Simulation summary

Q: What does r2SCAN ΔSCF on r2SCAN+rVV10 geometries give for an O atom (bonded to C, and to Hf of the surface) of intact adsorbed CF3COOH on fluorinated monoclinic HfO2(-111), with 18.3 F per nm² (coverage 0.76 per nm²) (remark: its lab check passed, but had no case like this; the surface is metastable, as it has a lower form; a bond of the surface opens)?
A: The O 1s core ionization energy (relative to the vacuum level of the surface with no adsorbate, calibrated using one experimental peak) is 539.89 eV, the E_B(O 1s) − E_B(substrate O 1s) is 2.06 eV, the initial-state part of BE(O 1s) − BE(substrate O 1s) is 0.71 eV and the final-state term of ΔE_B(O 1s) relative to the substrate peak is 1.35 eV.